DFT results

According to hybrid DFT (HSE06), wurtzite-type ZnO with magnesium substituted on 16.7% of the cation sites (zero pressure, one Zn40Mg8O48 SQS) (remark: this method missed its lab check) has a calculated band gap (counting any defect levels) of 2.91 eV.
According to HSE06 on r²SCAN+rVV10 geometries, HfO2:(La,Ta) in the polar Pca2₁ phase, on 12.5% and 12.5% of cation sites respectively (fully relaxed, one Hf24La4Ta4O64 SQS, uniform shift-across (SA) switching path through Pbcm, O passing through the cation planes) (remark: the polar phase is strongly distorted) has a calculated band gap (at the transition state) of 4.88 eV.
According to DFT (PBEsol), monoclinic (P21/c) ZrO2 with Ag on 6.25% of the cation sites and compensating vacancies on 4.69% of the O sites (stress-free, one quasi-random Zr30Ag2O61 cell) (remark: not checked against measurements) has a calculated band gap (counting any defect levels) of 2.26 eV.
At the DFT (r2SCAN) level, wurtzite-type GaN with lutetium substituted on 8.33% of the cation sites ((0001) epitaxial film, +1% biaxial strain, alloy modeled by one Ga44Lu4N48 SQS) (remark: the same calculation in HSE06 missed its lab check) shows a calculated band gap (counting any defect levels) of 2.25 eV.
At the r²SCAN+rVV10 level, monoclinic (P21/c) Hf0.5Zr0.5O2 with Gd on 6.25% of the cation sites and compensating vacancies on 1.56% of the O sites (stress-free, one quasi-random Hf15Zr15Gd2O63 cell) (remark: not checked against measurements; 4f levels left out) shows a calculated band gap (counting any defect levels) of 4.20 eV.
According to DFT (PBEsol), La-doped layered hexagonal GaN (33.3% of cation sites, layers held flat) (epitaxially strained to the (0001) plane of the wurtzite phase at +2% biaxial strain, single Ga32La16N48 SQS) (remark: the same calculation in HSE06 missed its lab check) has a calculated band gap (counting any defect levels) of 0.99 eV.
At the DFT (PBEsol) level, tetragonal Hf0.5Zr0.5O2 (P42/nmc) whose cation sites are 6.25% Al and 6.25% Sc and whose O sites are 3.12% vacant for charge compensation (zero pressure, one Hf14Zr14Al2Sc2O62 SQS) (remark: not checked against measurements; the tetragonal cell is distorted, and is tetragonal only on average) shows a calculated band gap (counting any defect levels) of 3.97 eV.
According to HSE06 on r²SCAN+rVV10 geometries, wurtzite-type AlN with gadolinium substituted on 33.3% of the cation sites ((0001) epitaxial film, 0% biaxial strain, alloy modeled by one Al32Gd16N48 SQS) (remark: this method missed its lab check; 4f levels left out) has a calculated band gap (counting any defect levels) of 3.68 eV.
At the DFT (r2SCAN) level, the tetragonal polymorph of ZrO2 (P42/nmc) with tellurium replacing 3.12% of the host cations (zero pressure, one Zr31TeO64 SQS) (remark: not checked against measurements) shows a calculated band gap (counting any defect levels) of 3.64 eV.
At the HSE06 on r²SCAN+rVV10 geometries level, wurtzite Al0.67Sc0.33N with Zn on 6.25% of the cation sites and compensating vacancies on 2.08% of the N sites (unstressed, one Al29Sc16Zn3N47 SQS, uniform polarity inversion across the flat-layer hexagonal state) shows a calculated band gap (at the transition state) of 1.27 eV.
According to DFT (LDA), Pbca HfO2 with 3.12% Ca cation-site substitution, 1.56% compensating O-site vacancies and 1.56% uncompensated O-site vacancies (zero pressure, one Hf31CaO62 SQS) (remark: not checked against measurements) has a calculated band gap (counting any defect levels) of 1.55 eV.
According to r²SCAN+rVV10, ZrO2 (polar orthorhombic Pca2₁) doped with Mg on 3.12% of the cation sublattice and charge-balanced by vacancies on 1.56% of O sites ((001) epitaxial film, -3% biaxial strain, alloy modeled by one Zr31MgO63 SQS) (remark: not checked against measurements) has a calculated band gap (counting any defect levels) of 4.04 eV.
At the DFT (PBEsol) level, rutile TiO2 with 1 Al for Ti and 1 Ta for Ti in 8 formula units (lowest arrangement found, (001) film at -2% biaxial strain, space group Cm) (remark: not checked against measurements) shows a calculated band gap of 2.02 eV.
According to hybrid DFT (HSE06), polar orthorhombic (Pca21) ZrO2 with In on 6.25% of the cation sites and Nb on 6.25% of the cation sites (stress-free, one quasi-random Zr28In2Nb2O64 cell) (remark: not checked against measurements) has a calculated band gap (counting any defect levels) of 4.79 eV.
At the DFT (r2SCAN) level, Be/Sn co-substituted wurtzite AlN with cation-site fractions of 12.5% Be and 12.5% Sn (zero pressure, one Al36Be6Sn6N48 SQS) (remark: the same calculation in HSE06 missed its lab check) shows a calculated band gap (counting any defect levels) of 2.56 eV.
According to HSE06 on r²SCAN+rVV10 geometries, wurtzite AlN (stress-free, lowest unconstrained path found for polarization reversal in 48 formula units) has a calculated band gap (at the transition state) of 5.12 eV.
At the hybrid DFT (HSE06) level, tetragonal P42/nmc Hf0.5Zr0.5O2 with Ge and Ti substituting 3.12% and 3.12% of the cations, respectively (zero pressure, one Hf15Zr15GeTiO64 SQS) (remark: not checked against measurements; the tetragonal cell is distorted, and is tetragonal only on average) shows a calculated band gap (counting any defect levels) of 5.19 eV.
According to r²SCAN+rVV10, Li/Ti co-substituted wurtzite GaN with cation-site fractions of 12.5% Li and 25% Ti (zero pressure, one Ga30Ti12Li6N48 SQS) (remark: the same calculation in HSE06 missed its lab check) has a calculated band gap (counting any defect levels) of 1.50 eV.
At the DFT (LDA) level, SrTiO3 with the perovskite structure ((110) epilayer, biaxial strain -2%, SG Imma) (remark: not checked against measurements) shows a calculated band gap of 2.03 eV.
At the HSE06 on r²SCAN+rVV10 geometries level, wurtzite AlN with Mg on 4.17% of the cation sites and Zr on 4.17% of the cation sites (stress-free, one quasi-random Al44Mg2Zr2N48 cell) (remark: this method missed its lab check) shows a calculated band gap (counting any defect levels) of 5.00 eV.
According to optB86b-vdW, a 180°-twisted heterobilayer of SnS2 atop ZrS2 with the stacking sequence AbC AcB (stacking order: bottom → top, anions: uppercase, in-plane lattices: strained to match) (remark: not checked against measurements) has a calculated band gap of 1.14 eV.
According to HSE06 on r²SCAN+rVV10 geometries, polar orthorhombic (Pca21) ZrO2 with Sc on 6.25% of the cation sites, compensating vacancies on 1.56% of the O sites and uncompensated vacancies on 1.56% of the O sites (stress-free, one quasi-random Zr30Sc2O62 cell, lowest unconstrained path found for polarization reversal in 32 formula units) has a calculated band gap (at the transition state) of 2.31 eV.
According to DFT (LDA), a (001) superlattice of perovskite SrTiO3 and SrZrO3 (1 and 1 cation planes in turn, stress-free, space group Pc) (remark: not checked against measurements; its symmetry isn't settled) has a calculated band gap of 2.44 eV.
According to DFT (r2SCAN), the P21/c monoclinic phase of HfO2 with Gd dopants at 12.5% of cation sites and charge-neutralizing O vacancies at 3.12% of sites (-2% biaxial strain relative to the polar phase's (001) plane, lowest-energy orientation for this phase, one Hf28Gd4O62 SQS cell) (remark: not checked against measurements; 4f levels left out) has a calculated band gap (counting any defect levels) of 4.32 eV.